DFT results

Formula & Case & Theory & Remark & Nuclear quadrupole coupling constant C_Q of ¹⁷O [MHz] \\
\hline
low-density a-InGaZnO4 model with ρ = 4.75 g·cm⁻³ & O atom (bonded to 2 In and 1 Zn; 3.93 Å from the defect) at an O vacancy holding one H (charge -1; as H on metal; the missing O was bonded to 2 In, 1 Ga and 1 Zn; nearest metals Ga at 1.7 Å, Zn at 2.6 Å, In at 2.6 Å, In at 3.0 Å and Zn at 3.4 Å) & LAK on r²SCAN geometries & such values missed their lab check; a learned potential made the glass; it may ionize in a larger cell; metals trap two of the electrons, and in HSE06 such forms are almost never as stable as charge +1; includes a lasting rearrangement of the glass & 4.14 \\